Computed values

| compound | space group | system | functional | remark | hole mass (harmonic mean over directions) [m_e] |
|---|---|---|---|---|---|
| CsRbCd₂F₆ | Fm3̄m | under uniaxial strain of -1% in the [111] direction | mBJ | doubtful | 1.232 |